First-principles data

We ran DFT (PBEsol) on monoclinic B1 N2 Sc1 (P2/m, monoclinic) and found that its formation enthalpy is -0.61 eV/atom.
We ran PET-OMat-S (machine-learned potential) on Cs2MoCl4Br2 (I4/mmm) and found that its formation enthalpy is -1.54 eV/atom.
We ran r2SCAN meta-GGA on AgAlSTe (I212121) and found that its formation enthalpy is -0.65 eV/atom.
When cubic Nb2 Ta1 Ti1 (F-43m, cubic) is calculated with PET-OMAD-S (machine-learned potential), the formation enthalpy is 0.03 eV/atom.
We ran DFT (PBEsol) on RbNaPtC2 (P3m1) and found that its formation enthalpy is 0.05 eV/atom.
When trigonal Bi2 O6 Sr1 (P-31m, trigonal) is calculated with LAK, the formation enthalpy is -1.51 eV/atom.
When Ag2GaAlO4 (P-3m1) is calculated with DFT (PBEsol), the formation enthalpy is -1.69 eV/atom.
When monoclinic Ca6 O1 S1 Si2 (C2/m, monoclinic) is calculated with BEEF-vdW, the formation enthalpy is -1.23 eV/atom.
When trigonal Au3 Rb1 S2 (P-3m1, trigonal) is calculated with HSE06 hybrid DFT, the formation enthalpy is -0.53 eV/atom.
We ran PET-OMat-S+D3(BJ) (machine-learned potential) on trigonal Br1 Sb1 Te1 (P3m1, trigonal) and found that its formation enthalpy is -0.48 eV/atom.
When rhombohedral Cd5 S1 Se2 Te2 (R3m, rhombohedral) is calculated with DFT-LDA, the formation enthalpy is -0.38 eV/atom.
We ran DFT-LDA on hexagonal Li1 Na1 O2 (P6_3/mmc, hexagonal) and found that its formation enthalpy is -1.57 eV/atom.
When orthorhombic B2 Cr1 V3 (Fmm2, orthorhombic) is calculated with HSE06 hybrid DFT, the formation enthalpy is -0.43 eV/atom.
When PtPdAgMg (Pmmm) is calculated with HSE06 hybrid DFT, the formation enthalpy is -0.54 eV/atom.
We ran DFT (PBEsol) on Ge2BiSbSe5 (Cm) and found that its formation enthalpy is -0.24 eV/atom.
When monoclinic Ca4 Pd1 Pt1 (C2/m, monoclinic) is calculated with DFT (PBEsol), the formation enthalpy is -0.46 eV/atom.